| formula | space group | system | method | remark | result |
|---|---|---|---|---|---|
| (10-1)-oriented double perovskite Sr2GdRuO6 surface | - | O-terminated, with O and O beneath, from the bulk band edges | HSE06 | - | ionization potential (IP) 6.15 eV |
| (110)-oriented Rb2Mn3O4 surface | #15 | Rb-terminated, with O beneath | r²SCAN+U | - | surface energy 0.47 J m⁻² |
| Gd2MoO6 | C2/c | neutral Gd vacancy, site 4e at 0 0.63 0.25, Gd-rich | r2SCAN | - | defect formation energy without geometry optimisation 14.72 eV; ΔM_net 8 μ_B |
| baddeleyite (zirconium dioxide) | - | O(i) | r²SCAN with HSE06 band edges | - | zero-phonon energy for hole capture at a centre of charge -1 2.66 eV; Franck-Condon shift dFC for capture of a hole by a center of charge -1 2.12 eV |
| lutetium aluminum garnet | #230 | H(i) | r²SCAN with HSE06 band edges | - | ε(+/−) − Ev 4.39 eV; Ec − ε(+/−) 2.25 eV |
| GaAlF6 | R-3 | Ti on Al's site | r²SCAN with HSE06 band edges | - | PL FWHM (300 K, hole capture, initial charge 0) 0.85 eV |
| AlV3O9 | #15 | Al(V), Wyckoff position 4e at (0, 0.49, 0.25) | r²SCAN with HSE06 band edges | further charges may be stable | zero-phonon line for electron capture in charge state +1 2.50 eV; relaxation energy for electron capture in charge state +1 1.20 eV; mean phonon energy ħω for electron capture at q = +1 82 meV; lower-bound Huang-Rhys factor for capture of an electron by the defect with charge +1 14.6; classical electron capture barrier ΔEb (initial charge +1) 0.35 eV; luminescence band maximum for radiative capture of an electron by the defect with charge +1 1.30 eV |
| (001)-oriented Ca2MnHfO6 surface | #14 | Ca2O2-terminated, with 2 O beneath, from the bulk band edges | HSE06 | - | ionization potential (IP) 5.40 eV |
| tetragonal scheelite BiVO4 | I41/a | interstitial V | r²SCAN with HSE06 band edges | further charges may be stable | ε(5+/3+) − Ev 1.40 eV; Ec − ε(5+/3+) 1.89 eV; ε(3+/2+) − Ev 2.12 eV; Ec − ε(3+/2+) 1.17 eV; ε(2+/+) − Ev 2.43 eV; Ec − ε(2+/+) 0.86 eV |
| Sr2Pt3AuGa4 | P-4m2 | (112) surface, ending in PtGa over Sr2PtAuGa2 | r2SCAN | - | vacuum work function 3.63 eV |
| (110)-oriented Cu7Ag surface | #225 | terminated by 4 Cu, with Cu3Ag beneath and, on the other side, Cu3Ag-terminated, with 4 Cu beneath | r2SCAN | - | mean surface excess energy per unit area 1.61 J m⁻²; isotropic part of the mean tensile surface stress 1.7 N/m |
| (110)-oriented Ca4BiSbO surface | #107 | terminated by a half layer of Ca, with Ca2BiSbO beneath, from the bulk band edges | HSE06 | - | E_vac − E_CBM 1.23 eV |
| AgNbO(SeO3)2 | #63 | - | HSE06 | - | theoretical monolayer band gap 3.01 eV |
| (111)-oriented B2 HfRu surface | #221 | Ru-terminated, with Hf beneath and, on the other side, Hf-terminated, with Ru beneath | r2SCAN | - | mean surface excess energy per unit area 2.89 J m⁻²; isotropic part of the mean tensile surface stress 2.6 N/m |
| Sr2RhF7 | P21/c | (102) surface, ending in F over 4 F and SrRh, from the bulk band edges | HSE06 | - | ionization potential (IP) 8.21 eV |
| (112)-oriented Sr3Cu2O5 surface | #71 | SrO-terminated, with Cu beneath, from the bulk band edges | r2SCAN | - | ionization potential (IP) 3.48 eV |